[MACE-MPA-0 (machine-learned potential)] K2CaCl4 in C2/m: ΔHf = -2.25 eV/atom
[DFT-HSE06] Ga3Hf2Ni in R-3m, rhombohedral: average volume per atom = 15.9 A^3/atom
[DFT-r2SCAN] GeMoPt in P21/m, monoclinic: Debye temperature from elastic wave velocities = 273.6 K
[r2SCAN-L] fluorite-type iron disilicide: computed bandgap = 0.00 eV [experiment: FeSi2 (β, Cmce): band gap = 0.85 eV (direct)]